DFT results

| Compound | Symmetry | Case | Functional | Remark | Result |
|---|---|---|---|---|---|
| Al3N2As | I-4m2, No. 119 | same cell size and shape as Ga3N2As | SG4 | - | computed bandgap 0.00 eV |
| Ti4RuIrSi4 | C2/m | - | HISS | - | longitudinal wave velocity of the polycrystalline aggregate 7.130 km/s; transverse wave speed cT in a polycrystalline solid 3.951 km/s; θD from the mean sound velocity 539.4 K |
| MgZn2Al3 | Cmmm, No. 65 | - | HSE | - | volume per atom 16.9 Å3/atom |
| ordered W0.25Mo0.75SeTe | P3m1, No. 156 | +2.25% shear, axes [1-100] and [11-20] | optB88-vdW | - | E_strain 2.060 meV/atom; τ 1.169 GPa |
| ordered Mg1.5Hg0.5MnS3 | P3m1, No. 156 | - | GGA-PBEsol | not the ground state | lowest zone-centre optic mode frequency (negative when imaginary) 24.36 cm^-1 |
| CdGaAlSTeSe2 | P1, No. 1 | - | TM | - | volume per atom 26.1 Å3/atom |
| MgGeP2O8 | C2/m, No. 12 | - | B3PW91 | - | computed bandgap 5.74 eV |
| Co8RhPt | P4/m | - | PET-OMat-S (machine-learned potential) | - | modulus of rigidity (Hill average) 83.68 GPa; Hill Young's modulus EH 210.5 GPa; max. Γ phonon freq. (computed cell) 235.7 cm^-1; E_mix (ref. Co4Pt and Co4Rh, both I4/m) 0.549 meV/atom; Poisson's ratio (Voigt–Reuss–Hill average) 0.258; longitudinal wave velocity of the polycrystalline aggregate 4.866 km/s |